Computed values

Compound, Theory, Density [g/cm³], Energy above competing phases [meV/atom], Cohesive energy [eV/atom], experimental value
fischesserite Ag3AuSe2, r2SCAN+rVV10, 9.16, -17, 3.25, "density = 9.05 g/cm³ (fischesserite, calculated from X-ray cell)"